Calculated properties

Task: estimate the PET-MAD-S 1.6 (machine-learned potential) result for the (11-20) surface of BeTiCTe (R3m) (10.0 Å film) (remark: doubtful: the cells may differ in a second way, such as a distortion that only some of them made, so their differences needn't come from the stated change).
Answer: γ_surf -1.6 J m⁻²

Task: estimate the DFT-PBE result for a (100)-oriented HFeSe₂ surface (Pnma) (11.9 Å thick film) (remark: doubtful: it includes the strain energy of another functional's geometry).
Answer: γ_surf 0.4 J m⁻²

In the lab, Ta (bcc, Im-3m) shows a mean surface energy of 2.9 J/m² (value for 0 K).
Q: What does DFT-PBE give for a (001)-oriented Ta surface (Im3̄m) (13.3 Å thick film)?
A: The γ_surf is 2.5 J m⁻².

Task: estimate the DFT (LDA) result for a (112̄0)-oriented ordered MgS₀.₂₅Se₀.₇₅ surface (R3m) (6.2 Å thick film).
Answer: γ_surf 0.6 J m⁻²

Q: What does DFT-PBEsol give for a (001)-oriented orthorhombic Ta₃N₅ surface (10.2 Å thick film)?
A: The γ_surf is 1.9 J m⁻².

Q: What does r2SCAN+D3(BJ) give for a (001)-oriented GdGaO₃ surface (C2/m) (17.3 Å thick film) (remark: doubtful: it includes the strain energy of another functional's geometry)?
A: The γ_surf is 2.1 J m⁻².

Q: What does DFT-PBE give for a (110)-oriented CuInAl surface (F4̄3m) (10.8 Å thick film)?
A: The γ_surf is 0.8 J m⁻².

Experiment gives MgO (Fm-3m) a mean surface energy of 1.2 J/m² (298 K).
Task: estimate the DFT-PBE result for a (110)-oriented rocksalt MgO surface (13.5 Å thick film).
Answer: γ_surf 2.1 J m⁻²

Task: estimate the rev-vdW-DF2 result for a (010)-oriented ordered Hf₀.₅Ti₁.₅N surface (Amm2) (13.9 Å thick film) (remark: doubtful: it includes the strain energy of another functional's geometry).
Answer: γ_surf 2.4 J m⁻²

Task: estimate the Stillinger-Weber (force field) result for a (100)-oriented Zn₅S₂Se₂Te surface (I4̄m2) (8.1 Å thick film).
Answer: γ_surf 0.9 J m⁻²

Task: estimate the DFT (LDA) result for a (001)-oriented B1 InN surface (7.0 Å thick film) (remark: doubtful: it includes the strain energy of another functional's geometry).
Answer: γ_surf 1.1 J m⁻²

Task: estimate the DFT-PBE result for a (100)-oriented ordered Ga₀.₂Al₀.₈As surface (I4̄) (4.5 Å thick film) (remark: doubtful: it includes the strain energy of another functional's geometry).
Answer: γ_surf 1.2 J m⁻²

Q: What does DFT-r2SCAN give for a (100)-oriented ordered Hf₀.₅Ti₀.₅Si surface (Pmn2₁) (5.5 Å thick film) (remark: doubtful: it includes the strain energy of another functional's geometry)?
A: The γ_surf is 2.0 J m⁻².

Task: estimate the SevenNet-l3i5 (machine-learned potential) result for a (110)-oriented zincblende CdSe surface (8.6 Å thick film).
Answer: γ_surf 0.3 J m⁻²

Task: estimate the DFT (LDA) result for a (112̄0)-oriented HfWN₂ surface (P6̄m2) (3.7 Å thick film) (remark: doubtful: it includes the strain energy of another functional's geometry).
Answer: γ_surf 1.8 J m⁻²

Q: What does PBE+D3 give for the (100) surface of rutile GeO2 (P42/mnm) (4.4 Å film) (remark: doubtful: it includes the strain energy of another functional's geometry)?
A: The γ_surf is 1.0 J m⁻².

Q: What does DFT-PBE give for the (010) surface of Al5P2As3 (Cm) (7.9 Å film) (remark: doubtful: it includes the strain energy of another functional's geometry)?
A: The γ_surf is 0.8 J m⁻².

Q: What does PET-OMat-S (machine-learned potential) give for a (001)-oriented WMo₂ surface (Fmmm) (6.6 Å thick film)?
A: The γ_surf is 2.8 J m⁻².

Q: What does DFT-PBEsol give for a (100)-oriented TaMoC₂ surface (Imm2) (8.8 Å thick film)?
A: The γ_surf is 3.2 J m⁻².

Task: estimate the r2SCAN+rVV10 result for a (100)-oriented ε-Ag₃Sn surface (Pmmn) (7.2 Å thick film) (remark: doubtful: it includes the strain energy of another functional's geometry).
Answer: γ_surf 0.9 J m⁻²

Task: estimate the DFT-r2SCAN result for a (110)-oriented pyrite-type CoTe₂ surface (4.4 Å thick film) (remark: doubtful: it includes the strain energy of another functional's geometry).
Answer: γ_surf 0.6 J m⁻²

Task: estimate the DFT (LDA) result for the (110) surface of CoNiAl2 (P4/mmm) (11.9 Å film).
Answer: γ_surf 2.1 J m⁻²

Task: estimate the DFT (LDA) result for a (100)-oriented Ga₂Al₃P₃As₂ surface (Imm2) (7.9 Å thick film) (remark: doubtful: it includes the strain energy of another functional's geometry).
Answer: γ_surf 1.0 J m⁻²

Task: estimate the SevenNet-l3i5 (machine-learned potential) result for a (100)-oriented TiSi surface (Cmmm) (7.3 Å thick film).
Answer: γ_surf 1.4 J m⁻²

Q: What does DFT (LDA) give for a (112̄0)-oriented Si₃C surface (R3m) (6.6 Å thick film) (remark: doubtful: it includes the strain energy of another functional's geometry)?
A: The γ_surf is 1.2 J m⁻².

Task: estimate the PBE+D3(BJ) result for a (110)-oriented chalcopyrite CuGaSe₂ surface (I4̄2d) (4.0 Å thick film) (remark: doubtful: it includes the strain energy of another functional's geometry).
Answer: γ_surf 0.5 J m⁻²

Task: estimate the DFT-PBEsol result for a (001)-oriented B1 YN surface (9.7 Å thick film).
Answer: γ_surf 1.1 J m⁻²

Q: What does DFT-r2SCAN give for a (110)-oriented NbP surface (I4₁md) (4.7 Å thick film)?
A: The γ_surf is 2.1 J m⁻².

Task: estimate the MACE-MPA-0 (machine-learned potential) result for the (10-10) surface of RhCo (R-3m) (3.8 Å film).
Answer: γ_surf 2.2 J m⁻²

Q: What does LAK give for a (0001)-oriented hexagonal CrSi₂ surface (4.2 Å thick film) (remark: doubtful: it includes the strain energy of another functional's geometry)?
A: The γ_surf is 2.0 J m⁻².

Task: estimate the PET-MAD-S 1.6 (machine-learned potential) result for a (112̄0)-oriented Cu₂PBr surface (R3m) (3.6 Å thick film).
Answer: γ_surf 0.4 J m⁻²

Q: What does DFT-r2SCAN give for a (110)-oriented α′-CoFe surface (10.0 Å thick film)?
A: The γ_surf is 2.7 J m⁻².